Calculated properties

Formula  Symmetry  Functional  Result
ZrSn(BO3)2  #148  DFT-r2SCAN  conduction-band effective mass 1.46 m_0
Nb2In7C  #166  DFT-r2SCAN  density 7.56 g/cc; E_coh per atom 3.91 eV per atom; DOS at EF 0.355 per eV per atom